Simulation summary

crystal	symmetry	case	method	remark	result	expt.
cubic PdIn	Pm-3m, No. 221	point defect Sn(Pd), 1 out of 16	DFT (r2SCAN)	-	lattice constant a 3.296 Å; average distance from the dopant site to its 8 nearest neighbors 2.993 Å; per-atom volume change ΔV/V_0 2.663 %	-
rhombohedral Ca2RhAl3	R-3m, No. 166	-	DFT (r2SCAN)	-	lattice constant a 5.508 Å; c lattice constant 13.41 Å	-
cubic Sr2ZrMnO6	Fm-3m, No. 225	point defect F(O), 1 out of 24	DFT (r2SCAN)	not the ground state	lattice constant a 7.954 Å; average distance from the dopant site to its 2 nearest neighbors 2.081 Å; per-atom volume change ΔV/V_0 1.573 %	-
NaCl-type ScS	-	point defect Gd(Sc), 1 out of 16	DFT (PBEsol)	-	lattice constant a 5.174 Å; average distance from the dopant site to its 6 nearest neighbors 2.663 Å; per-atom volume change ΔV/V_0 1.552 %	-
cubic PtAg3	Pm-3m, No. 221	point defect Lu(Pt), 1 out of 8	DFT (r2SCAN)	-	lattice constant a 4.078 Å; average distance from the dopant site to its 12 nearest neighbors 2.936 Å; per-atom volume change ΔV/V_0 1.768 %	-
cubic Ca2Rh	Fm-3m, No. 225	-	DFT (r2SCAN)	-	lattice constant a 6.879 Å; crystallographic density D_x 3.735 g/cc; mean nearest-neighbour distance 2.979 Å; minimum atomic pair distance r_min 2.979 Å	-
LaNi2In	Pmma	Mg substituting for In, 1 in 8	DFT (r2SCAN)	-	lattice constant a 5.264 Å; lattice constant b 4.100 Å; c lattice constant 7.160 Å; average distance from the dopant site to its 4 nearest neighbors 2.662 Å; per-atom volume change ΔV/V_0 -0.210 %	-
cubic Co3CdN	Pm-3m, No. 221	point defect O(N), 1 out of 7	DFT (r2SCAN)	-	lattice constant a 3.841 Å; average distance from the dopant site to its 6 nearest neighbors 1.967 Å	-
AuGa	Pnma	Pt substituting for Au, 1 in 16	DFT (r2SCAN)	-	lattice constant a 6.101 Å; lattice constant b 3.616 Å; c lattice constant 6.371 Å; average distance from the dopant site to its 10 nearest neighbors 2.788 Å; per-atom volume change ΔV/V_0 -0.982 %	-
chalcopyrite AgGaS2	I-42d, No. 122	-	DFT (r2SCAN)	-	lattice constant a 5.752 Å; c lattice constant 10.40 Å	a = 5.757 Å
orthorhombic MgB4	Pnma, No. 62	point defect Li(B) (5-fold site), 1 out of 32	DFT (PBEsol)	-	lattice constant a 5.575 Å; lattice constant b 4.387 Å; c lattice constant 7.355 Å; average distance from the dopant site to its 5 nearest neighbors 1.993 Å; per-atom volume change ΔV/V_0 1.770 %	-
IrCo	-	(010) film, about 8 Å thick ({0001} on the underlying hexagonal axes)	DFT (PBEsol)	-	lattice constant a 4.529 Å; lattice constant b 5.157 Å; mean nearest-neighbour distance 2.531 Å; vertical height h between the lowest and highest atoms 6.213 Å	-
Cu2GeTe3	Cm	B substituting for Ge, 1 in 5	DFT (r2SCAN)	-	lattice constant a 7.263 Å; lattice constant b 12.53 Å; c lattice constant 4.192 Å; average distance from the dopant site to its 4 nearest neighbors 2.332 Å; per-atom volume change ΔV/V_0 -3.295 %	-
cubic Fe2Rh6B	Fm-3m, No. 225	point defect Ga(B), 1 out of 4	DFT (PBEsol)	-	lattice constant a 7.826 Å; average distance from the dopant site to its 6 nearest neighbors 2.226 Å; per-atom volume change ΔV/V_0 3.755 %	-
tetragonal WGe2	I4/mmm, No. 139	point defect Re(W), 1 out of 9	DFT (r2SCAN)	-	lattice constant a 3.317 Å; c lattice constant 8.190 Å; average distance from the dopant site to its 10 nearest neighbors 2.713 Å; per-atom volume change ΔV/V_0 -0.281 %	-
orthorhombic TiTaO4	Cmm2, No. 35	point defect Pt(Ti) (site 2 of 3), 1 out of 6	DFT (r2SCAN)	-	lattice constant a 6.689 Å; lattice constant b 6.672 Å; c lattice constant 9.195 Å; average distance from the dopant site to its 6 nearest neighbors 2.229 Å; per-atom volume change ΔV/V_0 0.981 %	-